With DFT (r2SCAN), we obtain for a Zn atom (bonded to 3 O and 1 H; to 4 O without the defect; 1.77 Å from the defect) at an O vacancy holding one H (charge +1; as H on metal; the missing O was bonded to 1 In, 1 Ga and 2 Zn; nearest metals Ga at 1.9 Å, Zn at 2.0 Å, In at 2.3 Å, Zn at 2.6 Å and Ga at 3.5 Å) in a-InGaZnO4 at a low density of 5.53 g/cm³ (remark: not checked against measurements; a learned potential made the glass; without the cell's charged background, about 0.2 eV higher per unit of positive charge; with the core hole its sign may differ) an initial-state Zn 1s binding-energy shift (relative to its element's mean in the defect-free film) of 0.66 eV and an initial-state Zn 1s binding-energy shift (relative to the same atom without the defect) of 0.87 eV.